Relaxed structures from a DFT study of one Xe atom in amorphous GeS2

They can include metastable forms, forms that only their symmetry keeps from distorting, and reference structures, such as a clean host or a free molecule. Many lattices were held, and may come from another functional. Learned potentials proposed many of the starting structures, and made any amorphous part.

A cell of the film with one added Xe (34 Ge, 68 S and 1 Xe atoms), relaxed in r2SCAN+rVV10:
103
Lattice="14.2272 -0.506 -0.2694 -0.4962 14.2241 -0.0402 -0.2698 -0.0432 13.937" pbc="T T T"
Ge 9.979 1.582 0.143
Ge 12.733 3.437 0.121
Ge 2.561 8.965 0.279
Ge 6.942 1.338 0.36
S 8.608 10.046 0.666
S 13.505 1.444 0.754
S 4.825 1.389 0.944
S 11.692 12.458 1.031
S -0.069 5.515 1.081
S 8.658 6.267 1.106
S 10.884 3.457 1.343
S 11.816 8.715 1.329
Ge 11.005 6.128 1.453
S 5.772 8.061 1.543
S 5.625 11.806 1.666
Ge 7.998 8.203 1.841
S 8.444 1.05 1.879
S 5.466 4.843 1.971
Ge -0.483 13.643 2.249
Ge 12.053 10.736 2.347
S 2.718 9.565 2.413
Ge 4.916 9.841 2.512
Ge 4.592 2.903 2.576
S 2.38 2.602 2.687
S -0.047 11.542 3.077
S 2.156 6.198 3.676
S 11.427 6.151 3.751
Ge 6 12.2 3.807
S 13.692 3.351 3.947
S 12.264 0.018 4.022
S 8.373 8.425 4.02
S 8.152 12.655 4.017
Ge 6.257 4.82 4.083
Ge 1.686 4.081 4.197
S 10.813 10.675 4.211
S 8.436 4.61 4.395
S 4.64 13.804 4.517
S 5.566 2.758 4.563
Ge 9.489 6.581 4.629
S 5.42 10.215 4.647
Ge 13.25 1.628 5.286
Ge 11.494 12.445 5.346
S 5.486 6.486 5.358
Ge 3.307 6.098 5.588
Xe -0.361 9.147 5.658
S 8.277 1.259 6.094
Ge 8.143 13.275 6.136
S 2.641 4.053 6.218
S 13.378 11.979 6.447
S 0.841 1.318 6.575
S 11.552 2.248 6.574
S 9.585 7.377 6.749
Ge 4.8 13.392 6.696
S 13.066 5.696 6.941
S 2.595 7.711 6.961
S 2.885 12.326 7.011
S 10.081 12.739 7.068
S 6.591 12.184 7.3
S 14.043 -0.494 7.524
S 7.004 4.011 7.688
Ge 7.186 1.81 7.934
Ge 12.398 3.808 7.913
Ge 11.252 6.533 7.949
S 5.118 0.951 8.038
S 5.81 8.204 8.298
Ge 3.833 7.355 8.762
S 10.671 4.645 9.044
S 3.824 5.179 9.209
S 0.841 10.992 9.207
Ge 2.718 12.197 9.22
S -0.172 3.279 9.267
S 12.061 8.162 9.297
S 8.649 9.17 9.402
Ge 5.932 4.558 9.572
S 8.484 1.279 9.706
S 4.688 11.499 10.029
Ge 6.959 7.953 10.176
S 2.657 -0.122 10.284
S 2.717 8.344 10.414
Ge 10.41 8.726 10.684
S 5.232 2.794 10.768
S 7.332 5.818 10.777
S 0.197 11.151 11.143
S 13.353 -0.122 11.197
S 0.127 6.266 11.244
Ge 7.066 1.691 11.347
Ge -0.273 4.1 11.305
Ge 4.184 9.742 11.29
Ge 0.482 13.339 11.498
S 11.911 3.323 11.915
S 6.081 8.86 12.005
S 10.95 10.482 11.981
S 9.846 7.333 12.339
S 6.573 -0.116 12.532
S 1.361 3.112 12.459
S 7.784 2.964 13.098
Ge 0.179 1.349 13.184
S 3.33 10.59 13.156
Ge 0.606 6.673 13.369
Ge 10.137 9.18 13.604
S 1.014 13.842 13.645
S 0.136 8.823 13.684
S 2.801 6.781 13.812

A cell of the film with one added Xe (34 Ge, 68 S and 1 Xe atoms), relaxed in r2SCAN+rVV10:
103
Lattice="14.2272 -0.506 -0.2694 -0.4962 14.2241 -0.0402 -0.2698 -0.0432 13.937" pbc="T T T"
Ge 9.788 1.793 -0.031
Ge 12.811 3.267 0.175
Ge 2.518 8.957 0.204
Ge 6.78 1.502 0.319
S 8.537 9.96 0.647
Xe 10.602 12.91 0.575
S 13.67 1.304 0.8
S 4.703 1.458 1.018
S -0.089 5.47 1.093
S 8.647 6.227 1.122
S 11.841 8.614 1.277
S 10.934 3.327 1.364
Ge 11.016 6.086 1.481
S 5.715 8.074 1.546
S 5.578 11.856 1.611
S 8.349 1.211 1.768
Ge 7.957 8.146 1.852
S 5.397 4.902 2.012
S -0.302 12.179 2.234
S 2.708 9.504 2.389
Ge 4.92 9.893 2.483
Ge 4.505 2.981 2.645
S 2.301 2.669 2.748
Ge 12.568 10.171 2.817
S 2.066 6.283 3.625
Ge 5.995 12.281 3.744
S 11.398 6.2 3.8
S 10.723 10.875 3.847
Ge 1.191 11.352 3.833
S 12.057 0.177 3.95
S 13.583 3.459 3.903
S 8.132 12.793 3.946
S 8.331 8.448 4.019
Ge 6.179 4.909 4.13
Ge 1.572 4.184 4.196
S 8.36 4.668 4.42
S -0.258 9.595 4.386
S 4.659 13.901 4.446
S 5.462 2.865 4.642
S 5.418 10.302 4.609
Ge 9.45 6.617 4.655
Ge 11.438 12.53 5.143
Ge 13.129 1.703 5.203
S 5.383 6.599 5.36
Ge 3.189 6.232 5.55
S 8.299 1.349 6.098
S 13.384 11.965 6.084
Ge 8.154 13.36 6.091
S 2.493 4.215 6.234
S 0.772 1.355 6.376
S 11.54 2.368 6.604
Ge 4.81 13.467 6.622
S 9.53 7.392 6.782
S 13.074 5.836 6.921
S 2.482 7.909 6.86
S 2.926 12.332 6.884
S 10.093 12.713 6.946
S 6.597 12.26 7.239
S -0.632 14.165 7.505
S 6.928 4.106 7.601
Ge 7.142 1.91 7.899
Ge 12.462 3.918 7.903
S 5.087 1.01 7.971
Ge 11.243 6.598 7.951
S 5.716 8.394 8.25
Ge 3.726 7.539 8.666
S 10.749 4.714 9.088
S 3.726 5.353 9.067
S 0.782 11.056 9.07
Ge 2.661 12.254 9.081
S -0.12 3.338 9.232
S 12.023 8.232 9.301
S 8.608 9.234 9.41
Ge 5.815 4.683 9.452
S 8.385 1.476 9.732
S 2.58 -0.03 10.044
S 4.588 11.601 10.027
Ge 6.866 8.055 10.119
S 2.616 8.439 10.374
S 5.055 2.919 10.609
S 7.229 5.91 10.674
Ge 10.358 8.717 10.691
S 0.264 11.185 11.048
S 13.408 -0.1 11.196
Ge 6.888 1.891 11.306
Ge -0.238 4.067 11.31
S 0.036 6.258 11.268
Ge 4.095 9.822 11.252
Ge 0.544 13.381 11.397
S 11.986 3.145 11.959
S 5.986 8.93 11.964
S 10.916 10.456 11.99
S 9.81 7.313 12.34
S 1.429 3.127 12.442
S 6.4 0.073 12.476
S 7.493 3.205 13.071
Ge 0.306 1.313 13.179
S 3.278 10.621 13.165
Ge 0.553 6.644 13.379
S 1.214 13.849 13.484
Ge 10.109 9.156 13.624
S 0.094 8.813 13.664
S 2.766 6.78 13.777

A cell of the film with one added Xe (34 Ge, 68 S and 1 Xe atoms), relaxed in r2SCAN+rVV10:
103
Lattice="14.2272 -0.506 -0.2694 -0.4962 14.2241 -0.0402 -0.2698 -0.0432 13.937" pbc="T T T"
Ge 9.803 1.594 0.009
Ge 12.764 3.193 0.139
Ge 2.525 8.916 0.205
Ge 6.748 1.473 0.324
S 13.529 1.173 0.738
S 8.701 10.001 0.662
S 4.671 1.506 1.031
S -0.107 5.383 1.059
S 8.654 6.265 1.157
S 10.88 3.254 1.318
S 11.895 8.486 1.397
S 5.779 8.14 1.518
Ge 11.005 6.018 1.552
S 5.605 11.894 1.618
S 8.299 1.052 1.765
Ge 8.014 8.211 1.872
S 5.372 4.947 2.016
S -0.341 12.134 2.103
S 2.726 9.504 2.382
Ge 4.935 9.929 2.472
Ge 4.463 3.033 2.649
S 2.256 2.735 2.729
Ge 12.576 10.169 2.819
S 2.005 6.359 3.622
Ge 1.193 11.441 3.727
S 13.545 3.488 3.847
S 10.715 10.952 3.751
Ge 6.001 12.311 3.758
S 12.036 0.2 3.892
S 11.37 6.107 3.868
S 8.363 8.487 4.046
S 8.14 12.806 3.989
Ge 6.13 4.962 4.139
Ge 1.528 4.252 4.176
S -0.22 9.705 4.441
S 8.304 4.699 4.45
S 4.687 13.952 4.452
S 5.407 10.331 4.606
S 5.387 2.929 4.663
Ge 9.434 6.626 4.687
Ge 13.11 1.727 5.14
Ge 11.43 12.567 5.102
S 5.333 6.672 5.335
Ge 3.142 6.308 5.543
S 13.386 12.01 6.037
S 8.289 1.403 6.108
Ge 8.158 13.41 6.122
S 2.431 4.293 6.222
S 0.764 1.392 6.301
S 11.535 2.371 6.565
Ge 4.818 13.52 6.631
S 9.56 7.411 6.805
S 13.108 5.817 6.925
S 2.503 7.996 6.88
S 2.946 12.361 6.859
S 10.114 12.754 6.932
S 6.6 12.32 7.276
S -0.134 -0.011 7.494
S 6.873 4.19 7.6
Ge 7.113 1.995 7.89
Ge 12.472 3.895 7.881
S 5.072 1.064 7.979
Ge 11.276 6.585 7.955
S 5.784 8.389 8.28
Ge 3.765 7.572 8.667
S 3.698 5.384 9.024
S 0.816 11.012 9.024
S 10.755 4.693 9.061
Ge 2.671 12.245 9.052
S -0.132 3.285 9.213
S 12.101 8.174 9.33
Ge 5.773 4.723 9.473
S 8.734 9.115 9.45
S 8.353 1.648 9.734
S 2.564 -0.052 10.024
S 4.595 11.612 10.012
Ge 6.912 8.064 10.17
S 2.687 8.428 10.418
S 5.013 2.99 10.669
S 7.127 5.918 10.786
Ge 10.471 8.638 10.768
Xe 8.613 12.548 10.914
S 0.314 11.119 11.009
S 13.383 -0.201 11.149
S 0.095 6.186 11.249
Ge 6.838 1.926 11.316
Ge -0.258 4.004 11.296
Ge 4.137 9.849 11.273
Ge 0.544 13.32 11.368
S 11.949 3.127 11.92
S 6.082 9.066 11.976
S 11.193 10.296 12.11
S 6.223 0.116 12.445
S 9.86 7.24 12.401
S 1.373 3.033 12.452
S 7.587 3.117 13.107
Ge 0.24 1.214 13.154
S 3.281 10.602 13.188
Ge 0.567 6.578 13.37
S 1.19 13.784 13.462
S 0.104 8.75 13.652
Ge 10.24 9.059 13.696
S 2.779 6.736 13.793

A cell of the film with one added Xe (34 Ge, 68 S and 1 Xe atoms), relaxed in r2SCAN+rVV10:
103
Lattice="14.2272 -0.506 -0.2694 -0.4962 14.2241 -0.0402 -0.2698 -0.0432 13.937" pbc="T T T"
Ge 12.777 3.509 -0.024
Ge 2.481 8.94 0.18
Ge 7.536 1.06 0.434
S 13.093 1.291 0.421
S 8.557 10.206 0.799
S 0.272 5.259 0.887
S 10.917 3.539 1.132
S 9.425 0.237 1.158
S 8.744 6.438 1.196
S 11.941 8.819 1.193
Ge 11.106 6.28 1.539
S 5.738 8.146 1.591
S 5.293 11.924 1.723
Ge 7.97 8.332 1.936
S 5.616 4.785 2.113
S 6.391 1.153 2.329
S 2.597 9.418 2.386
Ge 4.794 9.896 2.547
S -0.243 12.301 2.452
S 2.714 2.415 2.804
Ge 4.935 2.818 2.876
Ge 12.544 10.278 2.851
S 13.864 3.272 3.556
S 2.301 6.118 3.563
S 10.629 11.007 3.699
S 12.025 0.167 3.824
S 11.436 6.408 3.847
Ge 5.772 12.328 3.853
Ge 1.179 11.291 3.986
S 7.927 12.825 3.974
Ge 1.841 4.007 4.134
S 8.256 8.56 4.121
Ge 6.282 5.003 4.267
S -0.386 9.618 4.462
S 8.465 4.79 4.57
Ge 9.48 6.78 4.717
S 5.239 10.318 4.684
S 4.506 13.955 4.678
Ge 13.174 1.703 4.984
S 5.468 3.078 5.005
Ge 11.349 12.58 5.083
S 5.405 6.698 5.417
Ge 3.236 6.169 5.589
S 13.25 11.971 6.098
Ge 8.043 13.363 6.126
S 8.235 1.354 6.208
S 11.513 2.561 6.184
S 0.725 1.322 6.294
S 2.464 4.176 6.281
S 9.58 7.633 6.811
Ge 4.736 13.474 6.832
S 2.471 7.826 6.906
S 10.017 12.722 6.894
S 13.051 5.987 6.967
S 2.819 12.388 6.991
S 13.941 -0.511 7.216
S 6.542 12.25 7.342
Ge 12.354 3.981 7.665
S 6.979 4.105 7.761
Ge 7.136 1.898 8.048
Ge 11.175 6.659 7.989
S 5.073 1.009 8.21
S 5.707 8.435 8.31
S 13.883 2.776 8.743
Ge 3.743 7.514 8.712
S 10.575 4.658 8.823
S 0.708 10.864 8.906
S 3.79 5.33 9.146
Ge 2.484 12.191 9.161
S 11.97 8.127 9.5
S 8.568 9.363 9.452
Ge 5.885 4.712 9.598
S 8.437 1.478 9.832
S 4.469 11.682 10.073
S 1.732 14.053 10.106
Ge 6.853 8.154 10.19
S 2.631 8.461 10.395
S 12.855 -0.174 10.704
S -0.2 11.014 10.73
Ge 13.857 3.549 10.802
S 7.251 6.024 10.788
Ge 10.288 8.859 10.767
S 5.18 2.995 10.863
S 0.55 6.06 11.016
Ge -0.068 13.197 11.111
Ge 4.062 9.882 11.295
Ge 6.988 1.843 11.473
S 11.872 3.746 11.79
S 5.98 9.068 12.025
S 10.842 10.654 12.021
S 1.043 2.759 12.181
S 6.6 -0.083 12.508
Ge 13.884 0.596 12.543
S 9.682 7.53 12.453
S 3.121 10.681 13.148
Ge 0.783 6.527 13.169
S 7.774 2.968 13.276
S 0.172 13.426 13.309
Ge 10.118 1.623 13.521
S 0.113 8.635 13.465
Xe 3.57 1.203 13.654
S 2.939 6.826 13.728
Ge 10.068 9.38 13.69

A cell of the film with one added Xe (34 Ge, 68 S and 1 Xe atoms), relaxed in r2SCAN+rVV10:
103
Lattice="14.2272 -0.506 -0.2694 -0.4962 14.2241 -0.0402 -0.2698 -0.0432 13.937" pbc="T T T"
Ge 12.684 3.344 0.065
Ge 2.413 8.916 0.207
Ge 7.218 1.02 0.321
S 13.395 1.262 0.565
S 8.483 10.089 0.771
S 9.023 -0.08 0.859
S -0.016 5.361 0.97
S 10.806 3.238 1.206
S 8.67 6.328 1.181
S 11.799 8.616 1.236
Ge 11.013 6.117 1.568
S 5.683 8.048 1.588
S 5.311 11.841 1.674
Ge 7.917 8.224 1.929
S -0.296 12.115 2.051
S 6.22 1.146 2.284
S 5.63 4.807 2.354
S 2.588 9.363 2.415
Ge 4.791 9.831 2.517
Ge 12.542 10.199 2.728
S 2.68 2.376 2.909
Ge 4.884 2.83 3.018
S 13.791 3.335 3.624
S 2.305 6.101 3.561
S 10.662 11.023 3.567
Ge 1.179 11.369 3.711
Ge 5.814 12.25 3.795
S 11.965 0.21 3.864
S 11.433 6.33 3.861
S 7.963 12.748 3.915
S 8.259 8.515 4.098
Ge 1.776 4.011 4.159
S -0.333 9.702 4.402
Ge 6.324 4.935 4.478
S 5.275 10.249 4.644
S 4.532 13.855 4.631
S 8.52 4.767 4.678
Ge 9.502 6.774 4.756
Ge 13.082 1.762 5.043
Ge 11.389 12.537 5.016
S 5.49 2.988 5.14
Ge 3.223 6.163 5.595
S 5.41 6.637 5.575
S 13.341 11.995 5.968
Ge 8.089 13.207 6.084
S 8.298 1.194 6.186
S 11.431 2.671 6.227
S 2.42 4.189 6.298
S 0.633 1.408 6.374
S 9.637 7.733 6.801
S 10.057 12.535 6.837
Ge 4.761 13.324 6.765
S 2.462 7.859 6.864
S 2.901 12.139 6.946
S 13.085 6.064 6.989
S 13.414 13.68 7.157
S 6.573 12.115 7.296
S 7.193 3.935 7.717
Ge 12.324 4.078 7.696
Ge 7.157 1.715 8.001
Ge 11.238 6.806 8.013
S 5.069 0.884 8.107
S 5.693 8.57 8.283
Ge 3.765 7.562 8.648
S 13.801 2.838 8.8
S 10.625 4.84 8.922
S 3.901 5.367 9.003
S 0.682 10.948 9.118
Ge 2.56 12.144 9.12
Ge 5.998 4.718 9.41
S 11.992 8.36 9.465
S 8.551 9.475 9.481
S 8.329 1.145 9.838
S 2.444 -0.092 9.944
Ge 6.863 8.178 10.126
S 4.485 11.624 10.15
S 2.614 8.398 10.364
S 7.404 6.033 10.537
S 5.188 2.991 10.565
Ge 13.708 3.651 10.841
Ge 10.28 8.925 10.771
S 13.222 -0.246 11.028
S 0.094 6.281 11.093
S 0.196 11.132 11.101
Ge 4.049 9.787 11.306
Ge 0.428 13.344 11.325
Ge 6.825 1.735 11.353
S 11.748 3.522 11.879
S 5.941 8.89 12.019
S 1.1 3.084 12.149
S 10.823 10.643 12.123
S 9.689 7.482 12.371
S 5.835 0.11 12.508
Ge 0.061 1.287 12.971
S 7.804 2.799 13.117
Ge 0.521 6.599 13.244
S 3.188 10.584 13.201
S 1.093 13.959 13.37
Ge 9.972 1.413 13.514
S 0.011 8.748 13.595
Xe 3.983 3.318 13.687
S 2.723 6.771 13.717
Ge 10.014 9.278 13.695

A cell of the film with one added Xe (34 Ge, 68 S and 1 Xe atoms), relaxed in r2SCAN+rVV10:
103
Lattice="13.929 0.1517 0.3745 0.147 13.489 0.2666 0.3714 0.2651 14.7419" pbc="T T T"
S 8.28 0.471 0.324
Ge 8.751 6.353 0.5
Ge 6.293 1.254 0.668
S 3.111 2.811 0.949
S 1.339 10.817 0.937
S 12.099 2.144 1.032
S 10.038 7.848 1.557
S 4.699 5.795 1.712
Ge 2.656 6.68 1.794
S 13.16 8.37 2.171
S 8.272 5.074 2.27
S 1.19 0.721 2.585
Ge 0.92 9.415 2.611
S 1.274 5.173 2.693
Ge 12.913 1.031 2.792
S 5.79 1.753 2.785
S 11.897 12.62 2.824
S 11.815 5.025 2.887
Ge 9.969 6.251 3.121
S 2.815 8.391 3.21
S 7.154 8.772 3.342
Ge 13.364 6.519 3.382
S 4.814 11.641 4.14
S 8.097 12.382 4.114
S 10.722 9.805 4.275
Ge 6.13 13.443 4.305
S 6.021 7.443 4.431
S 3.218 3.023 4.475
S 0.461 10.565 4.485
Ge 6.794 10.632 4.513
Ge 1.502 1.631 4.606
Ge 12.279 11.353 4.61
S 12.196 1.747 4.801
Xe 8.757 2.575 4.817
S 9.6 6.742 5.267
S 13.642 3.037 5.441
S 13.305 7.16 5.521
Ge 11.314 8.132 5.602
S 5.804 0.932 6.059
S 2.139 13.317 6.085
S 5.507 4.683 6.21
Ge 3.459 3.837 6.529
S 11.713 12.394 6.525
Ge 6.219 8.09 6.597
S 7.217 10.058 6.638
S 1.959 5.475 6.816
Ge 3.806 0.48 6.928
S 4.093 8.587 7.145
S 11.268 8.601 7.78
S 9.591 3.964 7.927
Ge 11.591 10.774 8.038
S 3.247 2.297 8.131
Ge 3.081 6.9 8.14
S 7.437 6.911 8.075
S 4.456 12.079 8.235
Ge 6.087 5.16 8.305
S 8.361 0.485 9.04
S 13.672 10.82 9.099
S 11.955 0.769 9.31
S 1.453 7.926 9.306
Ge 8.519 2.664 9.399
S 12.703 4.514 9.37
S 4.34 5.738 9.541
S 6.438 3.4 9.618
S 10.067 11.023 9.595
Ge 13.71 12.858 9.741
Ge 10.551 4.649 9.817
Ge 3.125 11.775 9.982
S 1.574 13.454 10.277
S 1.703 4.565 10.435
S 9.832 6.655 10.43
Ge 10.257 13.103 10.416
Ge 2.537 9.427 10.567
S 4.554 8.65 10.971
S 9.761 3.062 11.194
Ge 13.51 4.643 11.451
S 7.47 10.107 11.637
S 4.423 12.307 11.737
S 3.759 2.222 12.06
Ge 5.326 10.317 12.222
S 12.869 2.671 12.336
S 13.083 6.664 12.307
Ge 2.715 4.167 12.358
Ge 10.863 6.835 12.402
S 1.349 9.958 12.404
S 10.507 13.063 12.555
S 4.337 5.579 12.903
S 10.654 8.972 12.972
Ge 8.214 12.89 13.425
Ge 8.505 9.41 13.517
S 1.126 4.387 13.928
S 10.222 5.279 13.861
S 1.41 0.575 14.033
Ge 3.471 1.486 14.13
Ge 14.063 2.561 14.22
S 7.418 7.568 14.194
Ge 2.627 9.633 14.229
S 6.813 3.533 14.4
S 4.842 9.99 14.368
S 2.149 7.503 14.57
Ge 4.889 4.539 14.811
S 8.571 11.054 14.928
S 5.233 13.55 14.904

A cell of the film with one added Xe (34 Ge, 68 S and 1 Xe atoms), relaxed in r2SCAN+rVV10:
103
Lattice="13.929 0.1517 0.3745 0.147 13.489 0.2666 0.3714 0.2651 14.7419" pbc="T T T"
S 8.107 0.281 0.344
S 4.714 13.302 0.407
Ge 8.804 6.251 0.461
Ge 6.225 1.261 0.752
S 11.975 2.183 1.042
S 1.563 10.853 0.999
S 3.072 2.863 1.054
S 10.062 7.798 1.488
S 4.748 5.805 1.758
Ge 2.716 6.715 1.883
S 13.21 8.448 2.179
S 8.369 4.987 2.263
Ge 0.978 9.471 2.64
S 1.031 0.783 2.662
S 1.306 5.221 2.748
Ge 12.761 1.124 2.855
S 5.987 1.874 2.886
S 11.906 5.075 2.871
S 11.782 12.693 2.922
Ge 10.022 6.239 3.089
S 2.834 8.412 3.32
Ge 13.412 6.596 3.398
S 7.213 8.871 3.358
S 4.884 11.742 4.15
S 10.731 9.838 4.27
S 8.168 12.461 4.257
S 6.051 7.529 4.399
Ge 6.201 13.534 4.38
S 3.119 2.997 4.497
S 0.47 10.648 4.49
Ge 6.845 10.709 4.569
Ge 1.371 1.648 4.693
Ge 12.268 11.395 4.654
S 12.006 1.862 4.85
S 9.618 6.756 5.221
S 13.508 3.064 5.549
S 13.317 7.225 5.537
Ge 11.311 8.161 5.592
S 5.811 1.023 6.116
S 5.444 4.727 6.134
S 2.124 13.331 6.121
Ge 3.419 3.846 6.526
Ge 6.224 8.108 6.585
S 11.705 12.4 6.594
S 7.215 10.078 6.687
S 1.931 5.486 6.845
Ge 3.801 0.52 6.945
S 4.094 8.571 7.144
S 9.65 3.981 7.675
S 11.211 8.6 7.773
S 7.444 6.891 8.024
Ge 11.605 10.755 8.078
S 3.228 2.325 8.151
Ge 6.09 5.14 8.222
Ge 3.104 6.877 8.158
S 4.47 12.097 8.21
S 8.486 0.476 8.573
Ge 8.579 2.627 9.098
S 13.687 10.748 9.125
S 12.769 4.452 9.27
S 6.499 3.327 9.433
S 1.506 7.89 9.366
S 11.988 0.714 9.51
S 4.38 5.689 9.524
Ge 10.594 4.613 9.607
S 10.104 10.979 9.678
Ge 13.722 12.778 9.8
Ge 3.181 11.748 9.982
S 9.852 6.584 10.32
Ge 10.113 13.116 10.295
S 1.599 13.382 10.32
S 1.723 4.49 10.452
Ge 2.639 9.391 10.578
S 9.796 2.995 10.925
S 4.654 8.608 10.95
Ge 13.505 4.579 11.38
S 7.548 10.034 11.601
S 4.527 12.283 11.708
S 3.716 2.18 12.181
S 13.077 6.6 12.214
Ge 5.413 10.288 12.191
S 12.827 2.655 12.344
Ge 10.859 6.714 12.31
Ge 2.672 4.135 12.416
S 1.487 9.923 12.431
S 9.923 13.473 12.4
S 4.296 5.554 12.941
S 10.669 8.843 12.895
Ge 8.542 9.292 13.478
Ge 7.87 12.705 13.507
S 10.235 5.169 13.79
S 1.074 4.398 13.971
S 1.317 0.609 14.144
S 7.456 7.448 14.152
Xe 12.577 11.839 14.153
Ge 3.375 1.509 14.265
Ge 13.976 2.591 14.263
Ge 2.763 9.637 14.268
S 4.979 9.971 14.349
S 6.759 3.494 14.408
S 2.226 7.532 14.653
Ge 4.863 4.545 14.865
S 8.648 10.923 14.899

A cell of the film with one added Xe (34 Ge, 68 S and 1 Xe atoms), relaxed in r2SCAN+rVV10:
103
Lattice="13.929 0.1517 0.3745 0.147 13.489 0.2666 0.3714 0.2651 14.7419" pbc="T T T"
S 8.299 0.469 0.315
Ge 8.757 6.35 0.518
Ge 6.308 1.24 0.66
S 3.121 2.789 0.942
S 1.324 10.788 0.934
S 12.12 2.123 1.058
S 10.048 7.84 1.577
S 4.699 5.774 1.703
Ge 2.652 6.653 1.789
S 13.161 8.341 2.192
S 8.268 5.075 2.288
S 1.219 0.697 2.592
Ge 0.928 9.388 2.616
S 1.274 5.146 2.699
Ge 12.942 1.005 2.812
S 5.812 1.736 2.779
S 11.808 5.002 2.917
S 11.921 12.595 2.85
Ge 9.97 6.244 3.143
S 2.828 8.365 3.2
S 7.156 8.731 3.339
Ge 13.365 6.49 3.405
S 4.832 11.623 4.115
S 8.117 12.348 4.083
S 10.736 9.792 4.312
Ge 6.154 13.417 4.287
S 6.031 7.406 4.444
S 3.257 3.009 4.479
S 0.489 10.532 4.496
Ge 6.806 10.605 4.492
Ge 1.544 1.609 4.611
Ge 12.309 11.327 4.635
S 12.237 1.713 4.829
Xe 8.792 2.573 4.801
S 9.602 6.736 5.291
S 13.683 3.008 5.46
S 13.313 7.132 5.544
Ge 11.326 8.113 5.632
S 5.849 0.89 6.053
S 2.19 13.292 6.077
S 5.546 4.659 6.243
Ge 3.489 3.824 6.535
Ge 6.223 8.084 6.601
S 7.22 10.051 6.624
S 11.777 12.371 6.556
S 1.979 5.457 6.8
Ge 3.848 0.465 6.928
S 4.095 8.586 7.136
S 11.282 8.577 7.81
S 9.562 3.941 7.961
S 3.284 2.28 8.132
Ge 3.078 6.898 8.127
S 7.431 6.93 8.105
Ge 11.582 10.754 8.068
Ge 6.091 5.171 8.34
S 4.484 12.079 8.269
S 8.31 0.487 9.092
S 13.615 10.792 9.214
S 11.922 0.757 9.307
S 1.45 7.923 9.292
S 12.688 4.491 9.383
Ge 8.492 2.663 9.454
S 4.323 5.744 9.545
S 9.993 11.026 9.553
S 6.436 3.452 9.707
Ge 10.539 4.63 9.842
Ge 13.675 12.848 9.79
Ge 3.115 11.777 9.991
S 1.562 13.464 10.262
S 1.694 4.546 10.434
Ge 10.228 13.087 10.416
S 9.821 6.636 10.453
Ge 2.535 9.42 10.56
S 4.559 8.655 10.955
S 9.763 3.046 11.231
Ge 13.504 4.622 11.461
S 7.463 10.1 11.65
S 4.394 12.3 11.765
S 3.757 2.198 12.052
Ge 5.316 10.313 12.229
S 13.081 6.648 12.309
S 12.867 2.649 12.352
Ge 2.715 4.143 12.351
Ge 10.861 6.823 12.419
S 1.343 9.93 12.4
S 10.518 13.016 12.55
S 4.335 5.558 12.893
S 10.653 8.963 12.979
Ge 8.231 12.874 13.43
Ge 8.505 9.402 13.528
S 1.132 4.365 13.929
S 10.233 5.272 13.887
S 1.419 0.552 14.037
Ge 3.481 1.463 14.125
Ge 14.07 2.537 14.232
S 7.424 7.557 14.203
Ge 2.62 9.607 14.228
S 6.822 3.52 14.393
S 4.835 9.961 14.371
S 2.139 7.476 14.568
Ge 4.894 4.52 14.801
S 8.574 11.042 14.942
S 5.249 13.532 14.899

A cell of the film with one added Xe (34 Ge, 68 S and 1 Xe atoms), relaxed in r2SCAN+rVV10:
103
Lattice="13.929 0.1517 0.3745 0.147 13.489 0.2666 0.3714 0.2651 14.7419" pbc="T T T"
Ge 4.485 4.25 0.288
S 8.2 0.369 0.444
Ge 8.831 6.219 0.478
Ge 6.252 1.241 0.799
S 1.45 10.878 0.922
S 11.801 2.244 0.996
S 3.027 2.836 1.165
S 10.154 7.729 1.464
S 4.76 5.814 1.867
Ge 2.763 6.792 1.921
S 13.254 8.422 2.141
S 8.466 4.921 2.272
Ge 0.959 9.519 2.607
Ge 12.48 1.189 2.849
S 11.676 12.695 2.78
S 0.726 0.852 2.914
S 5.841 1.81 2.925
S 12.024 5.064 2.864
S 1.405 5.306 2.863
Ge 10.117 6.188 3.072
S 2.863 8.548 3.283
S 7.261 8.902 3.346
Ge 13.47 6.627 3.428
S 10.719 9.825 4.143
S 4.807 11.629 4.139
S 5.999 7.606 4.327
S 0.407 10.718 4.413
S 8.055 12.53 4.362
Ge 6.025 13.476 4.404
Ge 12.195 11.43 4.535
Ge 6.827 10.703 4.584
S 2.724 2.846 4.685
S 11.536 1.962 4.768
Ge 0.836 1.741 4.941
S 9.675 6.753 5.175
S 13.335 7.302 5.543
Ge 11.316 8.216 5.544
S 12.961 3.139 5.656
S 5.15 4.786 5.913
S 5.454 1.052 6.07
S 11.606 12.454 6.441
Ge 6.199 8.099 6.53
Ge 3.245 3.828 6.612
S 1.527 13.434 6.576
S 7.182 10.062 6.696
S 1.807 5.467 7.029
Ge 3.566 0.485 7.091
S 4.077 8.498 7.147
S 9.937 4.141 7.552
S 11.153 8.73 7.692
S 7.484 6.781 7.8
Ge 6.096 5.069 7.915
Ge 11.786 10.842 7.972
S 4.237 11.948 8.038
Ge 3.139 6.818 8.24
S 3.192 2.33 8.305
S 8.89 0.504 8.566
S 6.664 3.057 8.605
S 13.955 10.863 8.677
Ge 8.849 2.691 8.857
S 12.328 0.874 9.095
Ge 14.17 13.016 9.062
S 12.916 4.598 9.31
S 4.527 5.547 9.437
S 1.551 7.868 9.425
Ge 10.735 4.769 9.545
S 10.519 11.104 9.754
Ge 3.215 11.658 9.993
S 9.971 6.73 10.258
S 1.67 13.25 10.32
Ge 10.623 13.262 10.298
S 1.797 4.65 10.611
Ge 2.677 9.35 10.644
S 9.817 3.176 10.8
S 4.655 8.494 11.094
Ge 13.564 4.656 11.441
S 4.681 12.218 11.586
Xe 6.709 1.712 11.671
S 7.622 10.027 11.716
Ge 5.468 10.225 12.23
S 3.267 2.104 12.266
S 12.941 2.674 12.317
S 13.086 6.634 12.336
Ge 10.871 6.77 12.305
S 10.495 13.442 12.446
S 1.488 9.961 12.453
Ge 2.575 4.172 12.611
S 10.717 8.872 12.963
S 4.344 5.419 13.051
Ge 8.615 9.311 13.605
Ge 8.276 12.688 13.559
S 10.125 5.174 13.68
S 0.969 4.464 14.147
Ge 13.91 2.639 14.338
S 7.459 7.529 14.322
Ge 2.762 9.664 14.269
Ge 3.289 1.479 14.388
S 4.971 10.054 14.393
S 1.184 0.648 14.476
S 6.825 3.585 14.694
S 2.321 7.535 14.653
S 8.867 10.929 15.034
S 5.133 13.587 15.054
